* hydroxylated alpha-phase Al$_{2}$O$_{3}$ (0001) with 15.3 × 10¹⁴ bridging OH groups per cm², surface O atom (bonded to H and 2 Al, and to Hf of the adsorbate; donating 2 H bonds to O; level with the adsorbate-free surface's top heavy atom) beside the adsorbed product of the step O-H* + HfI4 → O-HfI3* + HI, θ = 0.73 nm⁻²: r2SCAN on r2SCAN+rVV10 geometries (remark: the product may have lower forms) Bader charge on O in the ground state -1.50 e, Bader charge on O in the core-hole state, including the charge of the hole -1.11 e
* amorphous HfO$_{2}$ bearing 6.7 OH groups per square nanometer, surface O atom (bonded to Hf, and to C of the adsorbate; accepting an H bond from O; 1.4 Å below the adsorbate-free surface's top heavy atom) beside reacted CF2 (turned into CHF2 (with H from the slab, on Hf and O)), θ = 0.84 nm⁻²: r2SCAN on r2SCAN+rVV10 geometries (remark: one small patch, and a learned potential made the glass; other products may be lower) Bader charge on O in the ground state -1.28 e, Bader charge on O in the core-hole state, including the charge of the hole -0.72 e
* monoclinic zirconium oxide [P2$_{1}$/c], H$_\text{i}$-La$_\text{Zr}$ complex, charge 0, atom: O with 1 H at 0.98 Å, 2 Zr at 2.20 Å, 1 La at 2.46 Å and 1 O at 2.55 Å, 1.0 Å from the defect: r2SCAN ground-state Bader charge of O -1.38 e, defect-induced change in the Bader charge on oxygen -0.08 e
* La$_{2}$O$_{3}$(0001) (hexagonal phase, clean surface), surface O atom (bonded to 4 La; 1.1 Å below the adsorbate-free surface's top heavy atom) beside reacted SiHCl3 (split into Cl2HSi (on La and O) and Cl (on La)), θ = 0.83 nm⁻²: r2SCAN on r2SCAN+rVV10 geometries (remark: other products may be lower) Bader charge on O in the ground state -1.35 e
* β-gallia [C2/m], Sn$_\text{Ga}$-Al$_\text{Ga}$ complex, +1 charge state, on the gallium site with 6 oxygen neighbors between 1.94 and 2.07 Å: r2SCAN average partial charge from Bader analysis of 2 oxygen atoms 3.2 Å away from the defect center -1.40 e, average partial charge from Bader analysis of 2 oxygen atoms 3.4 Å away from the defect center -1.30 e, Ga Bader charge (one atom, 4.0 Å from the defect center) 2.00 e, Ga Bader charge (one atom, 4.2 Å from the defect center) 1.99 e, Ga Bader charge (one atom, 4.5 Å from the defect center) 2.00 e, Ga Bader charge (one atom, 4.7 Å from the defect center) 2.00 e